1. clean (110)-oriented InP surface, surface P atom (bonded to 3 In, and to Mo of the adsorbate; 0.3 Å below the adsorbate-free surface's top heavy atom) beside intact adsorbed MoO2Cl2, coverage = 0.68/nm2: r2SCAN ΔSCF on r2SCAN+rVV10 geometries (remark: its lab check passed, but had no case like this) P 2p3/2 binding energy (referenced to the vacuum level of the adsorbate-free surface, calibrated to one measured line) 133.74 eV, ΔE$_B$(P 2p3/2) relative to the substrate line 0.42 eV, initial-state term of ΔE$_B$(P 2p3/2) relative to the substrate line 0.33 eV, final-state (screening) contribution to the P 2p3/2 binding energy shift from the substrate line 0.09 eV